Calculated properties

Within r2SCAN+rVV10, the reaction O-Ru(C5H5)* + HCOOH → O-Ru(O2CH)* + CpH (co-reactant's ligand exchange; following O-H* + RuCp2 → O-Ru(C5H5)* + CpH; the grafted Ru is bonded to one O and one OH of the surface) on α-cristobalite SiO2(101) surface with a single-silanol density of 4.9 nm⁻² (1.63 nm² cell) (remark: other bonds change too) is found to have a difference in zero-point energy between the separated products and the separated reactants (products minus reactants) of -0.04 eV. polar orthorhombic (Pca21) Hf0.5Zr0.5O2 with Y on 6.25% of the cation sites and compensating vacancies on 1.56% of the O sites ((001) film at +3% biaxial strain, one quasi-random Hf15Zr15Y2O63 cell, lowest unconstrained path found for polarization reversal in 32 formula units) was studied in r2SCAN+rVV10 (remark: not checked against measurements; the path passes a structure below both polar states; its saddle is one of uniform reversal), where its ΔEsw (switching barrier) equals 16.3 meV per formula unit.